Simulation summary

N on Si's site next to a vacancy of Si in diamond cubic Si (Fd-3m) (charge 0, spin 1/2, about Cs symmetry, nucleus: Si with 4 Si at 2.36 Å, 3.8 Å from the atom with the most spin) was studied in DD-PBE0 on HSE06 geometries, where its site spin magnetisation (Voronoi-cell integration) equals 0.037 electrons.

Within DFT (r2SCAN), the (011) twin boundary in monoclinic ZrO2 (remark: may depend on the cell's size) is found to have a largest interstitial site radius, taken to the nearest atomic centre rather than the atom's surface of 2.17 Å.

Within DD-RSH-CAM, Rh_B in h-BN (remark: less sure for a partly filled d or f shell) is found to have a (2-/3-) triple acceptor level above the valence band of 6.39 eV and a (2-/3-) triple acceptor level below the conduction band of 0.34 eV.

Within RPBE, interstitial O at the coincidence interface of C54 TiSi2(001) with Ta-terminated WC-type TaN(0001) (one solute atom per 1.38 nm², matched at 7:19 surface cells, rotated by 4.2°, TaN strained by -1.2% and -1.8%, with a the shortest axis and c the longest) (remark: the same calculation in r2SCAN missed its lab check; an idealized interface, with no sites tried inside the TaN; the conductor would break within itself first) is found to have an effect of solute on work of separation, per solute atom, Rice-Wang (positive = cohesion-enhancing, negative = embrittling), TiSi2-side fracture surface carrying the solute of -0.59 eV.

Within LAK on r2SCAN geometries, an O atom (neighbours Ga at 1.85 Å (which has 3 O), In at 2.09 Å (4 O), In at 2.10 Å (6 O); 2.98 Å from the defect) at an O vacancy (charge +1; the missing O was bonded to 1 In, 1 Ga and 1 Zn; nearest metals Ga at 1.9 Å, Zn at 2.1 Å, Zn at 2.6 Å, In at 3.0 Å and Ga at 3.7 Å) in amorphous InGaZnO_x (In/Ga/Zn molar ratio 2/1/2) (remark: not checked against measurements; a learned potential made the glass; this form is never the stable one in HSE06) is found to have an A_iso(¹⁷O) of -63.3 MHz, a smallest-magnitude ¹⁷O A-tensor principal component of -52.3 MHz, a principal ¹⁷O HFCC (middle in magnitude) of -52.6 MHz and an oxygen-17 principal hyperfine parameter A of largest magnitude of -85.1 MHz.

Within LC-ωPBE-D3(BJ)/SMD//B3LYP-D4 with no outer waters, Cl⁻ coordination to the [GaCl2(H2O)4]⁺ cation in water, giving neutral [GaCl3(H2O)] with loss of 3 H2O (remark: the same calculation in ωB97M-V/SMD missed its lab check; the method's mean absolute error on like measurements is 8.8 log units) is found to have a binding constant expressed as log10 K at 25 °C of 12.9.

The reaction Hf-N + HF → Hf-F + H-N of one molecule with one Hf-N bond in a-Hf2Si2O5N2 (at one 2.21 Å Hf–N linkage selected for a low-energy saddle point, target Hf bonded to 3 O and 4 N, leaving N to 2 Si and 2 Hf, with Hf–N–X angles of 94°, 94° and 142°) was studied in r2SCAN+rVV10 (remark: this method missed its lab check on reaction energies; a learned potential made the glass; other bonds change too; the search is unsure in glasses with a metal; the molecule splits at another bond first; the attacked bond doesn't fully break), where its Δ_rG at 25 °C and gas partial pressures of 1 bar each equals -0.88 eV, its Δ_rG at 400 °C and gas partial pressures of 1 bar each equals -0.28 eV and its Δ_rG at 900 °C and gas partial pressures of 1 bar each equals 0.49 eV.

Within rev-vdW-DF2, substrate-free 1L black phosphorus (phosphorene) with one adsorbed Fe atom (remark: the same atoms are lower as another defect; not checked against measurements) is found to have a zero-charge defect formation energy, bcc iron metal reservoir of 1.82 eV.

The initial uptake of MoO2Cl2 after the inhibitor 3-hexyne (100 Pa; a layer with a one-molecule gap in each cell wherever it stays) on clean Co(0001) vs. amorphous HfO2 with 6.7 OH/nm² (partial pressure of the precursor: 10 Pa) was studied in transition-state theory on optB88-vdW//r2SCAN+rVV10 (no better than guessing on published processes) (remark: r2SCAN+rVV10 missed its lab check on sticking probabilities; first steps on ideal surfaces, not a film's selectivity; one patch of a glass that a learned potential made; this approach missed its lab check on selectivity; uptake on Co(0001) may be too high), where its log10 uptake rate on Co(0001) minus log10 uptake rate on HfO2 at 250 °C equals 0.0 and its log10 uptake rate on Co(0001) minus log10 uptake rate on HfO2 at 400 °C equals -0.2.

Within HSE06 on r2SCAN geometries, gallium on the germanium site at the undissociated screw dislocation in cubic Ge (Fd-3m) (Burgers vector 1/2⟨110⟩, line along ⟨110⟩, core structure: glide set, reconstructed with a double period, one defect per 16.1 Å of line) (remark: not checked against measurements; an electronic state is unsure) is found to have a thermodynamically stable defect charge state at the core, E_F at 48% of the band gap above the VBM of -1 e and a lowest-formation-energy charge state in the bulk crystal, E_F − E_V = 48% of E_g of -1 e.

gaseous SnMe(NH2)3 (name: triamido(methyl)tin) was studied in ωB97M-V//ωB97X-D3(BJ) (remark: the ion is at best metastable), where its Sn 5p weight in the excess-electron MO of the relaxed anion equals 31 %, its N 2p weight in the excess-electron MO of the relaxed anion equals 29 %, its Sn 5s weight in the excess-electron MO of the relaxed anion equals 19 %, its H 1s weight in the excess-electron MO of the relaxed anion equals 5 %, its contribution from outside the free atoms' occupied shells to the extra electron's orbital in the optimised anion equals 10 % and its r_rms of the extra electron's orbital in the relaxed anion equals 2.4 Å.

An O atom (neighbours Zn at 1.98 Å (which has 5 O), In at 2.19 Å (5 O), In at 2.24 Å (6 O), In at 2.37 Å (6 O); 2.38 Å from the defect) at an O vacancy (charge +2; the missing O was bonded to 2 In and 1 Zn; nearest metals In at 2.1 Å, Zn at 2.2 Å, In at 2.6 Å, In at 3.3 Å and In at 3.4 Å) in amorphous InGaZnO_x (In/Ga/Zn molar ratio 10/1/1) was studied in DFT (r2SCAN) (remark: such values missed their lab check; a learned potential made the glass), where its ¹⁷O quadrupolar coupling constant C_Q equals 3.66 MHz and its electric-field-gradient (EFG) asymmetry η equals 0.83.

gaseous Ga2(C2H7N2)2(Me)4 (C2H7N2 has SMILES CN(C)[NH-]) (from the crystal with space group P-1, 1 formula unit per primitive cell) was studied in rev-vdW-DF2, where its dipole moment μ equals 0.00 D, its lowest harmonic frequency equals 16 1/cm, its average length of the Ga–C bonds equals 1.975 Å and its average length of the Ga–N bonds equals 2.050 Å.

Within DFT (r2SCAN), germanium-doped Hf0.5Zr0.5O2 in the polar Pca2_1 phase, Ge on 6.25% of cation sites (-2% biaxially strained (111) film, disorder represented by a single Hf15Zr15Ge2O64 SQS, concerted polarization flip along the tetragonal pathway) (remark: not checked against measurements; the tetragonal structure is distorted) is found to have a ferroelectric switching energy barrier of 14.4 meV per formula unit, a relative energy of the reversed state (initial state = 0, dopants not redistributed) of -0.3 meV per formula unit and a P_sp (half the switching charge along c) of 44.7 μC/cm2.

an unsupported 6-cation-layer (011) slab cleaved from ferroelectric o-HfO2 (Pca21) (polar along c, each face carrying 3 H2O per 37 Å² cell, with 1 H⁺ fewer on the positive face and 1 more on the negative face) was studied in r2SCAN+rVV10 (remark: not checked against measurements), where its surface stress f along the 5.22 Å cell axis (f > 0 for tension) equals -0.66 N/m, its tension-positive surface stress at right angles to the cell's 5.22 Å side equals 1.07 N/m and its absolute off-diagonal component of the surface stress tensor, with one axis along the 5.22 Å cell edge equals 0.02 N/m.

Within transition-state theory on optB88-vdW//r2SCAN+rVV10, bis(tert-butylimido)bis(dimethylamido)molybdenum adsorbed on a full inhibitor layer of butanethiol (bound by BuSH → C4H9* + S* + ½ H2; 2.7 per nm²) on W(110) (clean surface) (supercell area of 1.48 nm²) (remark: not checked against measurements; the inhibitors move aside, over an unknown barrier; with estimated vibrations) is found to have a molecular desorption activation energy from the local Arrhenius slope at 250 °C of 1.01 eV, a lg(k_des/s⁻¹), molecular desorption, T = 150 °C of 7.6, a lg(k_des/s⁻¹), molecular desorption, T = 250 °C of 9.9 and a lg(k_des/s⁻¹), molecular desorption, T = 350 °C of 11.5.